formula & case & method & result \\
\hline
isolated neutral P–Te diatomic system & lowest electronic state found & scalar-relativistic r²SCAN & highest occupied orbital energy (0.25 Å apart) -2.22 eV; highest occupied orbital energy (0.3 Å apart) -2.24 eV; highest occupied orbital energy (0.35 Å apart) -2.17 eV; highest occupied orbital energy (0.4 Å apart) -1.61 eV; highest occupied orbital energy (0.45 Å apart) -2.09 eV; highest occupied orbital energy (0.5 Å apart) -1.72 eV \\
isolated neutral Be–Sc diatomic system & lowest electronic state found & scalar-relativistic r²SCAN & highest occupied orbital energy (0.3 Å apart) -3.75 eV; highest occupied orbital energy (0.35 Å apart) -3.74 eV; highest occupied orbital energy (0.4 Å apart) -3.84 eV; highest occupied orbital energy (0.45 Å apart) -4.14 eV; highest occupied orbital energy (0.5 Å apart) -4.08 eV; highest occupied orbital energy (0.6 Å apart) -4.90 eV \\
an isolated pair of neutral Zr and La atoms & lowest electronic state found & scalar-relativistic r²SCAN & highest occupied orbital energy (1.4 Å apart) -3.18 eV; highest occupied orbital energy (1.5 Å apart) -2.98 eV; highest occupied orbital energy (1.6 Å apart) -2.81 eV; highest occupied orbital energy (1.8 Å apart) -2.89 eV; highest occupied orbital energy (2 Å apart) -2.55 eV; highest occupied orbital energy (2.2 Å apart) -2.91 eV \\
isolated neutral Cr–Sr diatomic system & lowest electronic state found & scalar-relativistic r²SCAN & highest occupied orbital energy (0.25 Å apart) -4.63 eV; highest occupied orbital energy (0.3 Å apart) -5.37 eV; highest occupied orbital energy (0.35 Å apart) -3.99 eV; highest occupied orbital energy (0.4 Å apart) -4.72 eV; highest occupied orbital energy (0.45 Å apart) -4.46 eV; highest occupied orbital energy (0.5 Å apart) -4.42 eV \\
isolated neutral Ar–Co diatomic system & lowest electronic state found & scalar-relativistic r²SCAN & highest occupied orbital energy (0.2 Å apart) -4.14 eV; highest occupied orbital energy (0.25 Å apart) -4.12 eV; highest occupied orbital energy (0.3 Å apart) -2.91 eV; highest occupied orbital energy (0.35 Å apart) -2.54 eV; highest occupied orbital energy (0.4 Å apart) -2.33 eV; highest occupied orbital energy (0.45 Å apart) -2.15 eV \\
isolated neutral Xe–Pt diatomic system & lowest electronic state found & scalar-relativistic r²SCAN & highest occupied orbital energy (0.9 Å apart) -2.16 eV; highest occupied orbital energy (1 Å apart) -2.77 eV; highest occupied orbital energy (1.1 Å apart) -4.43 eV; highest occupied orbital energy (1.2 Å apart) -6.14 eV; highest occupied orbital energy (1.3 Å apart) -6.28 eV; highest occupied orbital energy (1.4 Å apart) -6.04 eV \\
an isolated pair of neutral Sb and Cs atoms & lowest electronic state found & scalar-relativistic r²SCAN & highest occupied orbital energy (1.4 Å apart) -4.09 eV; highest occupied orbital energy (1.5 Å apart) -4.09 eV; highest occupied orbital energy (1.6 Å apart) -4.08 eV; highest occupied orbital energy (1.8 Å apart) -4.02 eV; highest occupied orbital energy (2 Å apart) -3.92 eV; highest occupied orbital energy (2.2 Å apart) -3.80 eV \\
isolated neutral Li–Ru diatomic system & lowest electronic state found & scalar-relativistic r²SCAN & highest occupied orbital energy (1.4 Å apart) -3.88 eV; highest occupied orbital energy (1.5 Å apart) -3.54 eV; highest occupied orbital energy (1.6 Å apart) -3.35 eV; highest occupied orbital energy (1.8 Å apart) -4.07 eV; highest occupied orbital energy (2 Å apart) -4.04 eV \\
isolated neutral I–Hg diatomic system & lowest electronic state found & scalar-relativistic r²SCAN & highest occupied orbital energy (0.9 Å apart) -2.58 eV; highest occupied orbital energy (1 Å apart) -2.38 eV; highest occupied orbital energy (1.1 Å apart) -2.62 eV; highest occupied orbital energy (1.2 Å apart) -3.01 eV; highest occupied orbital energy (1.3 Å apart) -3.38 eV; highest occupied orbital energy (1.4 Å apart) -3.70 eV \\
isolated neutral Ru–Ag diatomic system & lowest electronic state found & scalar-relativistic r²SCAN & highest occupied orbital energy (1.4 Å apart) -4.21 eV; highest occupied orbital energy (1.5 Å apart) -4.14 eV; highest occupied orbital energy (1.6 Å apart) -4.07 eV; highest occupied orbital energy (1.8 Å apart) -3.88 eV; highest occupied orbital energy (2 Å apart) -4.05 eV; highest occupied orbital energy (2.2 Å apart) -4.21 eV \\
isolated neutral Ge–Se diatomic system & lowest electronic state found & scalar-relativistic r²SCAN & highest occupied orbital energy (2 Å apart) -6.84 eV \\
isolated neutral H–Ne diatomic system & lowest electronic state found & scalar-relativistic r²SCAN & highest occupied orbital energy (0.05 Å apart) -3.04 eV; highest occupied orbital energy (0.07 Å apart) -3.01 eV; highest occupied orbital energy (0.1 Å apart) -2.99 eV; highest occupied orbital energy (0.125 Å apart) -2.98 eV; highest occupied orbital energy (0.15 Å apart) -2.98 eV; highest occupied orbital energy (0.2 Å apart) -2.99 eV \\
isolated neutral He–Mg diatomic system & lowest electronic state found & scalar-relativistic r²SCAN & highest occupied orbital energy (1.2 Å apart) -3.92 eV; highest occupied orbital energy (1.3 Å apart) -3.93 eV; highest occupied orbital energy (1.4 Å apart) -3.96 eV; highest occupied orbital energy (1.5 Å apart) -4.00 eV; highest occupied orbital energy (1.6 Å apart) -4.05 eV; highest occupied orbital energy (1.8 Å apart) -4.18 eV \\
isolated neutral Kr–Cs diatomic system & lowest electronic state found & scalar-relativistic r²SCAN & highest occupied orbital energy (1.3 Å apart) -2.66 eV; highest occupied orbital energy (1.4 Å apart) -2.73 eV; highest occupied orbital energy (1.5 Å apart) -2.23 eV; highest occupied orbital energy (1.6 Å apart) -2.54 eV; highest occupied orbital energy (1.8 Å apart) -2.44 eV; highest occupied orbital energy (2 Å apart) -2.29 eV \\
single gas-phase pair of neutral Br atoms & lowest electronic state found & scalar-relativistic r²SCAN & highest occupied orbital energy (2.2 Å apart) -6.97 eV \\
isolated neutral B–Cs diatomic system & lowest electronic state found & scalar-relativistic r²SCAN & highest occupied orbital energy (2 Å apart) -3.41 eV; highest occupied orbital energy (2.2 Å apart) -3.12 eV; highest occupied orbital energy (2.4 Å apart) -2.88 eV \\
isolated neutral Al–Ar diatomic system & lowest electronic state found & scalar-relativistic r²SCAN & highest occupied orbital energy (2.6 Å apart) -3.08 eV; highest occupied orbital energy (2.8 Å apart) -3.14 eV; highest occupied orbital energy (3 Å apart) -3.20 eV; highest occupied orbital energy (3.25 Å apart) -3.25 eV \\
isolated neutral Sc–Tc diatomic system & lowest electronic state found & scalar-relativistic r²SCAN & highest occupied orbital energy (1.2 Å apart) -4.34 eV; highest occupied orbital energy (1.3 Å apart) -3.53 eV; highest occupied orbital energy (1.4 Å apart) -3.00 eV; highest occupied orbital energy (1.5 Å apart) -2.66 eV; highest occupied orbital energy (1.6 Å apart) -3.30 eV; highest occupied orbital energy (1.8 Å apart) -3.53 eV \\
isolated neutral Cr–Rb diatomic system & lowest electronic state found & scalar-relativistic r²SCAN & highest occupied orbital energy (0.6 Å apart) -4.68 eV; highest occupied orbital energy (0.7 Å apart) -4.58 eV; highest occupied orbital energy (0.8 Å apart) -5.15 eV; highest occupied orbital energy (0.9 Å apart) -4.76 eV; highest occupied orbital energy (1 Å apart) -4.32 eV; highest occupied orbital energy (1.1 Å apart) -4.10 eV \\
an isolated pair of neutral Te and La atoms & lowest electronic state found & scalar-relativistic r²SCAN & highest occupied orbital energy (2.4 Å apart) -3.52 eV \\
isolated neutral Ga–Ir diatomic system & lowest electronic state found & scalar-relativistic r²SCAN & highest occupied orbital energy (0.8 Å apart) -5.20 eV; highest occupied orbital energy (0.9 Å apart) -5.13 eV; highest occupied orbital energy (1 Å apart) -5.05 eV; highest occupied orbital energy (1.1 Å apart) -4.96 eV; highest occupied orbital energy (1.2 Å apart) -4.80 eV; highest occupied orbital energy (1.3 Å apart) -4.59 eV \\
isolated neutral O–Hg diatomic system & lowest electronic state found & scalar-relativistic r²SCAN & highest occupied orbital energy (1.8 Å apart) -6.29 eV; highest occupied orbital energy (2 Å apart) -6.40 eV \\
isolated neutral Ni–Bi diatomic system & lowest electronic state found & scalar-relativistic r²SCAN & highest occupied orbital energy (0.8 Å apart) -6.24 eV; highest occupied orbital energy (0.9 Å apart) -6.37 eV; highest occupied orbital energy (1 Å apart) -5.65 eV; highest occupied orbital energy (1.1 Å apart) -4.88 eV; highest occupied orbital energy (1.2 Å apart) -4.48 eV; highest occupied orbital energy (1.3 Å apart) -4.91 eV \\
isolated neutral Ti–In diatomic system & lowest electronic state found & scalar-relativistic r²SCAN & highest occupied orbital energy (0.25 Å apart) -1.82 eV; highest occupied orbital energy (0.3 Å apart) -3.29 eV; highest occupied orbital energy (0.35 Å apart) -4.43 eV; highest occupied orbital energy (0.4 Å apart) -4.29 eV; highest occupied orbital energy (0.45 Å apart) -3.97 eV; highest occupied orbital energy (0.5 Å apart) -3.69 eV \\